Simulation summary

gaseous SbH2(NEtMe) / PBE0-D3(BJ) / shortest Sb-H distance (centre to ligand) 1.713 Å / longest Sb-H distance (centre to ligand) 1.729 Å / Sb-N distance (centre to ligand) 2.030 Å / intrinsic atomic orbital charge on the central Sb 0.57 e / Bader charge on the central Sb 1.20 e
gaseous SbH2F⁻, doublet, anion of: fluorodihydridoantimony / ωB97X-D3(BJ) / shortest Sb-H distance (center to ligand) 1.712 Å / longest Sb-H distance (center to ligand) 1.810 Å / Sb-F distance 2.185 Å / smallest F-Sb-H angle 82 degrees / largest F-Sb-H angle 139 degrees / H-Sb-H angle 85 degrees